With binary-encounter-Bethe (BEB) theory on Hartree-Fock orbitals with an ωB97M-V threshold, we obtain for gaseous Si(CH2SiMe3)(OMe)3 (name: trimethoxy(trimethylsilylmethyl)silane) (remark: not checked against measurements) a kiz (Maxwellian, Te = 2 eV) of 3.9e-16 m³/s, a kiz (Maxwellian, Te = 3 eV) of 3.9e-15 m³/s, a kiz (Maxwellian, Te = 5 eV) of 3e-14 m³/s and a kiz (Maxwellian, Te = 10 eV) of 1.8e-13 m³/s.
With binary-encounter-Bethe (BEB) theory on Hartree-Fock orbitals with an ωB97M-V threshold, we obtain for gaseous Ga(EtCp) (name: (ethylcyclopentadienyl)gallium) (remark: not checked against measurements) a kiz (Maxwellian, Te = 2 eV) of 1e-15 m³/s, a kiz (Maxwellian, Te = 3 eV) of 6.2e-15 m³/s, a kiz (Maxwellian, Te = 5 eV) of 3.2e-14 m³/s and a kiz (Maxwellian, Te = 10 eV) of 1.5e-13 m³/s.
With binary-encounter-Bethe (BEB) theory on Hartree-Fock orbitals with an ωB97M-V threshold, we obtain for gaseous MoO2(acac) (name: (acetylacetonato)dioxomolybdenum) (remark: not checked against measurements; Hartree-Fock's electronic state may differ from DFT's) a kiz (Maxwellian, Te = 2 eV) of 3.3e-16 m³/s, a kiz (Maxwellian, Te = 3 eV) of 2.6e-15 m³/s, a kiz (Maxwellian, Te = 5 eV) of 1.8e-14 m³/s and a kiz (Maxwellian, Te = 10 eV) of 1.1e-13 m³/s.
Calculations on gaseous SiF(NMe2)3 (name: tris(dimethylamino)fluorosilane) with binary-encounter-Bethe (BEB) theory on Hartree-Fock orbitals with an ωB97M-V threshold (remark: not checked against measurements) yield a kiz (Maxwellian, Te = 2 eV) of 9.5e-16 m³/s, a kiz (Maxwellian, Te = 3 eV) of 6e-15 m³/s, a kiz (Maxwellian, Te = 5 eV) of 3.4e-14 m³/s and a kiz (Maxwellian, Te = 10 eV) of 1.7e-13 m³/s.
With binary-encounter-Bethe (BEB) theory on Hartree-Fock orbitals with an ωB97M-V threshold, we obtain for gaseous AlMe2I (name: iododimethylaluminium) (remark: not checked against measurements) a kiz (Maxwellian, Te = 2 eV) of 5.6e-16 m³/s, a kiz (Maxwellian, Te = 3 eV) of 4.2e-15 m³/s, a kiz (Maxwellian, Te = 5 eV) of 2.5e-14 m³/s and a kiz (Maxwellian, Te = 10 eV) of 1.2e-13 m³/s.
With binary-encounter-Bethe (BEB) theory on Hartree-Fock orbitals with an ωB97M-V threshold, we obtain for gaseous SiCl2(NMe2)2 (name: dichlorobis(dimethylamino)silane) (remark: not checked against measurements) a kiz (Maxwellian, Te = 2 eV) of 6e-16 m³/s, a kiz (Maxwellian, Te = 3 eV) of 4.5e-15 m³/s, a kiz (Maxwellian, Te = 5 eV) of 2.9e-14 m³/s and a kiz (Maxwellian, Te = 10 eV) of 1.6e-13 m³/s.
Calculations on gaseous TaF5(NMe3) (name: pentafluoro(trimethylamine)tantalum) with binary-encounter-Bethe (BEB) theory on Hartree-Fock orbitals with an ωB97M-V threshold (remark: not checked against measurements; Hartree-Fock's electronic state may differ from DFT's) yield a kiz (Maxwellian, Te = 2 eV) of 6.8e-17 m³/s, a kiz (Maxwellian, Te = 3 eV) of 9.1e-16 m³/s, a kiz (Maxwellian, Te = 5 eV) of 9.5e-15 m³/s and a kiz (Maxwellian, Te = 10 eV) of 7.4e-14 m³/s.
With binary-encounter-Bethe (BEB) theory on Hartree-Fock orbitals with an ωB97M-V threshold, we obtain for gaseous SiF3(Me-amd) (name: (N,N'-dimethylacetamidinato)trifluorosilane) (remark: not checked against measurements) a kiz (Maxwellian, Te = 2 eV) of 2.5e-16 m³/s, a kiz (Maxwellian, Te = 3 eV) of 2e-15 m³/s, a kiz (Maxwellian, Te = 5 eV) of 1.4e-14 m³/s and a kiz (Maxwellian, Te = 10 eV) of 9e-14 m³/s.